| Formula | Symmetry | System | experiment | Method | Result |
|---|---|---|---|---|---|
| Ca2Ni3Rh | R-3m | - | - | PBEsol | density 6.50 g/cm³; energy above competing phases -8 meV/atom; states at Fermi level 0.58 per eV per atom |
| Y8Sc23VO48 | P2 | - | - | r²SCAN | density 4.23 g/cm³; energy above competing phases 39 meV/atom; cohesive energy 7.12 eV/atom |
| Gd3AsS2 | P-3m1 | - | - | r²SCAN | density 7.33 g/cm³; energy above competing phases 6 meV/atom; cohesive energy 5.58 eV/atom; states at Fermi level 0.38 per eV per atom |
| MnGaF5 | C2/c | - | MnGaF5 (α, MnCrF5 type, Cmmm): density 4.09 g/cm³ (297 K) | r²SCAN | density 4.10 g/cm³; energy above competing phases 12 meV/atom; cohesive energy 4.38 eV/atom |
| LaUO4 | I4_1/amd | - | - | r²SCAN | density 8.83 g/cm³; energy above competing phases 70 meV/atom; cohesive energy 7.14 eV/atom |
| BaYCuSe3 | Cmcm | - | - | r²SCAN+rVV10 | density 5.73 g/cm³; energy above competing phases -60 meV/atom; cohesive energy 4.99 eV/atom |
| Cu2GeTe3 | Imm2 | - | Cu2GeTe3 (phase not stated): density 5.92 g/cm³ | r²SCAN | density 5.96 g/cm³; energy above competing phases 12 meV/atom; states at Fermi level 0.16 per eV per atom |
| Mn21O40 | P1 | - | - | r²SCAN+U | density 4.42 g/cm³; energy above competing phases 74 meV/atom |
| Ge | Fm-3m | no spin | Ge (Fd-3m): density 5.3 g/cm³ (grey-white form), cohesive energy 377 kJ/mol (atomisation enthalpy) | r²SCAN | density 6.34 g/cm³; cohesive energy 3.30 eV/atom; states at Fermi level 0.43 per eV per atom |
| Sr2InTaO6 | P21/c | - | - | r²SCAN | density 7.01 g/cm³; energy above competing phases -42 meV/atom; cohesive energy 6.08 eV/atom |
| ScCl3 | R-3 | - | density 2.4 g/cm³ (298 K) | rev-vdW-DF2 | density 2.45 g/cm³; energy above competing phases -689 meV/atom |
| CuScW2O8 | P2/c | - | - | r²SCAN | density 7.42 g/cm³; energy above competing phases 8 meV/atom; cohesive energy 6.30 eV/atom |